Simulation summary

Crystal & Space group & Method & Mean separation ⟨d⟩ between tantalum and its 5 closest neighbors [Å] \\
\hline
KLu2TaO6 & C2/m & DFT-r2SCAN & 1.932 \\
Zr2TaNb5O12 & P1 & DFT-r2SCAN & 2.117 \\